DFT results

Calculations on a neutral Ag vacancy in a sheet of Ag2HfCl6 (36-atom cell) with PBEsol yield a total spin moment m_s of the cell of 0.994 Bohr magnetons and a largest local spin magnetic moment μ_spin of 0.093 Bohr magnetons.
Calculations on a neutral vacancy on the Ta sublattice (VTa) in TaOCl2Br (C2/m, #12) (30-site supercell) with r2SCAN+rVV10 yield a total spin moment m_s of the cell of 1 Bohr magnetons and a largest local spin magnetic moment μ_spin of 0.188 Bohr magnetons.
Calculations on a neutral F vacancy (site 1 of 5) in NaHf2VF11 (C2/m) (30-atom cell) with PBEsol yield a total spin moment m_s of the cell of 7 Bohr magnetons and a largest local spin magnetic moment μ_spin of 2.331 Bohr magnetons.
Calculations on Ge substituting for Si in Mn3Si (P4/mmm) (1 in 8) with PBEsol (remark: doubtful: a label or description may not fit the structure that was computed) yield a total spin moment m_s of the cell of 8.511 Bohr magnetons and a largest local spin magnetic moment μ_spin of 1.928 Bohr magnetons.
Calculations on F substituting for C (site 6 of 6) in Si2C3 (Cm) (1 in 30) with PBEsol yield a total spin moment m_s of the cell of 1 Bohr magnetons and a largest local spin magnetic moment μ_spin of 0.236 Bohr magnetons.
Calculations on In substituting for Zr (InZr) in NbZrNO3 (P21, #4) (sublattice concentration 1/4) with r2SCAN+D3(BJ)-ATM yield a total spin moment m_s of the cell of 1 Bohr magnetons and a largest local spin magnetic moment μ_spin of 0.656 Bohr magnetons.
Calculations on Nb substituting for Ga (NbGa) in IGZO (R3m, #160) (sublattice concentration 1/4) with PBEsol (remark: doubtful) yield a total spin moment m_s of the cell of 0.306 Bohr magnetons and a largest local spin magnetic moment μ_spin of 0.165 Bohr magnetons.
With PBEsol, we obtain for S substituting for Br (SBr) (5-fold site) in NiK2Br5 (P4/mmm, #123) (sublattice concentration 1/20) (remark: doubtful) a total spin moment m_s of the cell of 0.653 Bohr magnetons.